{"compound": "rhombohedral Ba11Te9Cl4", "space_group": "No. 166", "method": "r²SCAN+rVV10", "net magnetization [Bohr magnetons per atom]": 0.00}
{"compound": "trigonal CdSb2O6", "space_group": "No. 162", "method": "optB86b-vdW", "mean atomic volume [Å^3/atom]": 13.0}
{"compound": "orthorhombic CsCuO", "space_group": "No. 63", "method": "DD-r²SCANH with spin-orbit coupling", "calculated electronic band gap [eV]": 3.05}
{"compound": "GaSb, doped with 10^20.04 cm⁻³ Be, grown at 700 °C with anion share 1", "method": "Our DFT code (r²SCAN)", "remark": "in holes, at the solubility limit", "log10 doping limit (cm⁻³)": 20.65}
{"compound": "CaSn3", "space_group": "Pm-3m", "method": "r²SCAN+rVV10", "theoretical density [g cm⁻³]": 6.29, "energy relative to competing phases [meV per atom]": 17, "atomization energy per atom [eV atom⁻¹]": 3.56, "total DOS at the Fermi energy [per eV per atom]": 0.24, "observed": "density = 5.989 g/cm³ (298 K)"}
{"compound": "SV⁰ defect in cubic SiC with C at the cap position and Ge at the side and back positions at a strain of (−2, +2, +2)%", "method": "PBE spin-spin tensor", "axial zero-field splitting (ZFS) constant D [MHz]": 1723, "rhombic fine-structure parameter E [MHz]": 42.1}
{"compound": "F|Si3|CH3 at +1.5% strain with 17×10¹² holes per cm²", "method": "r2SCAN", "electric-field-induced band gap shift [meV]": 17, "gate bias [V]": -3.54, "capacitance-equivalent oxide thickness [nm]": 1.80}
{"compound": "LiRhF4", "space_group": "P21/c", "method": "r2SCAN", "calculated electronic band gap [eV]": 1.29}
{"compound": "orthorhombic BaPd2 (121)", "space_group": "No. 74", "method": "r²SCAN+rVV10", "vacuum work function [eV]": 3.08}
{"compound": "Al2O3: α-Al2O3 with 1 N added and 3 O removed, in charge state +1, structure 148709", "method": "Our DFT code (PBEsol)", "ΔE vs. initial structure [eV]": -0.08}
{"compound": "orthorhombic Ba2Pd2H", "space_group": "No. 38", "method": "r2SCAN", "net magnetization [Bohr magnetons per atom]": 0.00}
{"compound": "YMgNi4", "space_group": "F-43m", "system": "interstitial H", "method": "r2SCAN", "binding energy for single-H insertion [eV]": 0.23, "excess volume of the cell with one added H atom over the pristine cell [Å3]": 4.6, "change in total magnetization of the cell upon insertion of one H atom [Bohr magnetons]": -0.38}
{"compound": "hexagonal CaCuSb", "space_group": "No. 194", "method": "PBE", "theoretical density [g cm⁻³]": 5.26, "energy relative to competing phases [meV per atom]": -64, "atomization energy per atom [eV atom⁻¹]": 3.39, "total DOS at the Fermi energy [per eV per atom]": 0.06}
{"compound": "H in the Cu matrix with 2000 ppm Sc solute at a temperature of 300 °C", "method": "VASP (PBEsol)", "migration barrier height [eV]": 0.410, "trap binding energy [eV]": 0.0670, "log10 of the apparent Sieverts' law constant in mol/(m³ Pa^0.5)": -2.90, "base-10 logarithm of the permeability coefficient in mol/(m s Pa^½)": -12.79}
{"compound": "Pt3Zn", "space_group": "P2/m", "system": "(001) surface", "method": "r2SCAN", "surface formation energy [J/m^2]": 1.41}
{"compound": "Ga3InAs3P at +1.2% strain", "method": "VASP (HSE06, coarse mesh)", "radiative recombination constant B [10⁻¹⁰ cm³/s]": 1.05, "log10 of the direct hole-hole-electron Auger recombination coefficient [cm⁶/s]": -29.25, "lower of the Γ–X and Γ–L valley separations [eV]": 0.446}